At the HSE06 ΔSCF on r2SCAN geometries level, a Ga atom (neighbours O at 1.82, 1.83 and 1.89 Å; H at 1.59 Å; nearest metal In at 3.19 Å; 1.59 Å from the defect) at an O vacancy holding one H (charge +1; as H on metal; the missing O was bonded to 2 In and 1 Ga; nearest metals Ga at 1.8 Å, In at 2.3 Å, In at 2.4 Å, Ga at 3.3 Å and Zn at 3.4 Å) in low-density amorphous InGaZnO4 (4.75 g/cm³) (remark: not checked against measurements; a learned potential made the glass; without the cell's charged background, about 0.2 eV higher per unit of positive charge) shows a Ga 2p chemical shift in binding energy, referenced to the average of all Ga sites in the defect-free film of 0.16 eV.